{"compound": "Ru(10-15) surface reaction cyclo[CH₂CH₂CHCHCH]* → HCp* + H* (HCp = cyclopentadiene)", "method": "harmonic transition-state theory on r2SCAN+rVV10//rev-vdW-DF2", "remark": "the same calculation in rev-vdW-DF2 missed its lab check on barriers", "log10 of the forward rate constant in s⁻¹ (200 °C)": 12.4, "log10 of the forward rate constant in s⁻¹ (300 °C)": 12.5, "log10 of the forward rate constant in s⁻¹ (400 °C)": 12.6, "log10 of the backward rate constant in s⁻¹ (300 °C, per site at unit coverages)": 6.6}
{"compound": "CCC(C)O* dissociation into CCO* and C2* on Mo(110)", "method": "harmonic transition-state theory on optB88-vdW//rev-vdW-DF2", "remark": "the same calculation in rev-vdW-DF2 missed its lab check on barriers", "log10 of the forward rate constant in s⁻¹ (200 °C)": 9.6, "log10 of the forward rate constant in s⁻¹ (300 °C)": 10.4, "log10 of the forward rate constant in s⁻¹ (400 °C)": 11.0, "log10 of the backward rate constant in s⁻¹ (300 °C, per site at unit coverages)": 2.0}
{"compound": "transfer of hfac from adsorbed Rh(hfac)(CO)₂ to the Rh(111) surface to leave adsorbed Rh(CO)₂", "system": "hfac: hexafluoroacetylacetonate", "method": "harmonic transition-state theory on rev-vdW-DF2", "remark": "this method missed its lab check on barriers", "log10 of the forward rate constant in s⁻¹ (200 °C)": 3.9, "log10 of the forward rate constant in s⁻¹ (300 °C)": 5.5, "log10 of the forward rate constant in s⁻¹ (400 °C)": 6.6, "log10 of the backward rate constant in s⁻¹ (300 °C, per site at unit coverages)": 6.7, "log10 of the reaction probability per collision from the gas (300 °C)": 0.0}
{"compound": "dissociation of adsorbed IrF into adsorbed Ir and F on Ir(211) with 16.4 preadsorbed B atoms per nm²", "system": "surface cell area 1.09 nm²", "method": "harmonic transition-state theory on rev-vdW-DF2", "remark": "this method missed its lab check on clean surfaces' barriers; the saddle has no imaginary mode on a rigid slab; the surface itself rearranges", "log10 of the forward rate constant in s⁻¹ (200 °C)": 5.6, "log10 of the forward rate constant in s⁻¹ (300 °C)": 6.7, "log10 of the forward rate constant in s⁻¹ (400 °C)": 7.4}